First-principles data

Calculations on orthorhombic Sr3SiO in Imma, no. 74 with r²SCAN (remark: without LO-TO splitting) yield a top zone-centre optical mode of 355 1/cm. With HSE06, we obtain for Ni3InSn2 in P6/mmm (+1.5% biaxial strain in the (0001) plane) a DOS within ~0.2 eV of E_F of 0.217 states/eV per atom, a strain energy E_s of 5.552 meV per atom and an avg. in-plane stress (+ = tension) of 3.444 GPa. With HISS+SOC, we obtain for tetragonal Cu2ZnCl4 (copper zinc chloride) in I-42m, no. 121 a Debye temperature Θ_D from the average sound velocity of 192.9 K. Calculations on monoclinic NbScSrBaO6 in Cm, no. 8 (biaxially strained by +0.5% in the (001) plane) with G0W0+BSE yield a lowest direct exciton binding energy of 0.547 eV and a refractive index at 589 nm including excitonic effects of 2.228. With PBEsol, we obtain for cubic Pb2AlNbO6 (lead aluminum niobium oxide) in Fm-3m, no. 225 an electron effective mass of 0.56 m0. Calculations on tetragonal Ti2Pt2SnSi (titanium platinum tin silicide) in P-4m2, no. 115 with PBEsol (remark: doubtful) yield an average high-frequency dielectric constant of 19.28 and an isotropically averaged refractive index n(λ → ∞) of 4.391. With PBEsol, we obtain for tetragonal MnAu2GeSe4 in I-42m, no. 121 a DOS within ~0.4 eV of E_F of 0.322 states/eV per atom, a spin polarization near the Fermi level of 13.79 %, a highest Γ-point phonon frequency of the simulation cell of 231.5 1/cm and a largest single-site spin moment (m_max) of 3.964 μB. With HISS, we obtain for rhombohedral Zr3Te2Se in R32, no. 155 a cell volume per atom of 22.4 Å^3/atom.